zinc-blende GaP in F-43m, Co on Ga's site, charge -1, 3 unpaired electrons; GGA-PBEsol (remark: its small supercell probably lowers the symmetry); Co-P bond length (4 nearest P atoms): 2.23 angstrom; k_stretch(Co–P) for the 4 nearest P atoms: 6.5 eV/Å²
zinc-blende BP in F-43m, No. 216, Co-for-B substitution (Co_{B}), defect charge +1, spin magnetic moment 1 μ_B; HSE (remark: rough, as its spin state depends on the k-points); Co-P bond length (3 nearest P atoms): 2.12 angstrom; k_stretch(Co–P) for the 3 nearest P atoms: 12.3 eV/Å²; Co–P distance (4th nearest P atom): 2.13 angstrom; spring constant along the line from cobalt to the 4th closest phosphorus atom: 13.6 eV/Å²